Computed values

optB88-vdW//r2SCAN+rVV10 run on Mo(110) (clean surface), MoCl5 adsorbed on a full inhibitor layer of methanesulfonic acid (bound by MeSO3H → CH3SO3* + ½ H2; 5.9 per nm²), simulation cell cross-section 1.54 nm² (remark: not checked against measurements; the adsorbed precursor is ionized, so this holds only at about one per cell) finished: molecular E_ads, negative for exothermic adsorption = -1.39 eV
rev-vdW-DF2//r2SCAN+rVV10 run on methyl-functionalized amorphous SiO2 (model of SiOCH) with 2.8 Si-CH3/nm² and 1.4 OH/nm², dichlorobis(cyclopentadienyl)hafnium adsorbed, simulation cell cross-section 1.45 nm² (remark: not checked against measurements; one patch of a glass that a learned potential made; the slab may have a lower form) finished: molecular E_ads, negative for exothermic adsorption = -0.81 eV
HSE06-D3(BJ)//r2SCAN+rVV10 run on a-HfO2 slab with 6.7 surface OH per nm², tricarbonyl(trimethylenemethane)ruthenium adsorbed on a full inhibitor layer of acetic acid (bound by AcOH + OH* → C2H3O2* + H2O; 6.7 per nm²), simulation cell cross-section 1.19 nm² (remark: not checked against measurements; one patch of a glass that a learned potential made) finished: molecular E_ads, negative for exothermic adsorption = -0.65 eV
rev-vdW-DF2//r2SCAN+rVV10 run on amorphous Si3N4, surface groups: 4.3 NH2/nm² + 4.3 NH/nm², tetrakis(dimethylamido)hafnium adsorbed on a full inhibitor layer of 2,2,6,6-tetramethyl-3,5-heptanedione (enol) (bound by Hthd + NH2* → C11H19O2* + NH3; 1.7 per nm²), less one molecule per cell,, simulation cell cross-section 1.16 nm² (remark: not checked against measurements; one patch of a glass that a learned potential made; the reference layer relaxed to a lower form; the slab has a lower form) finished: molecular E_ads, negative for exothermic adsorption = -0.93 eV
r2SCAN+rVV10 run on a-Al2O3 slab with 7.2 surface OH per nm², (tert-butyl)(dimethylamino)dimethylsilane adsorbed, simulation cell cross-section 1.11 nm² (remark: not checked against measurements; one patch of a glass that a learned potential made; the slab has a lower form) finished: molecular E_ads, negative for exothermic adsorption = -1.08 eV
optB88-vdW//r2SCAN+rVV10 run on Ru(0001) (clean surface), (tert-butylimido)tris(dimethylamido)tantalum adsorbed, simulation cell cross-section 1.01 nm² (remark: not checked against measurements; crowded by its periodic images) finished: molecular E_ads, negative for exothermic adsorption = -3.32 eV
r2SCAN+rVV10 run on a-TiO2 slab with 4.1 surface OH per nm², bis(ethylcyclopentadienyl)ruthenium adsorbed on a full inhibitor layer of (dimethylamino)trimethylsilane (bound by SiMe3(NMe2) + H* → SiC3H9* + C2H7N; 3.4 per nm²), simulation cell cross-section 1.46 nm² (remark: not checked against measurements; one patch of a glass that a learned potential made) finished: molecular E_ads, negative for exothermic adsorption = -0.74 eV
rev-vdW-DF2//r2SCAN+rVV10 run on W(110) (clean surface), HfCl4 adsorbed on a full inhibitor layer of acetic acid (bound by AcOH → C2H3O2* + ½ H2; 7.4 per nm²), simulation cell cross-section 1.48 nm² (remark: not checked against measurements) finished: molecular E_ads, negative for exothermic adsorption = -0.80 eV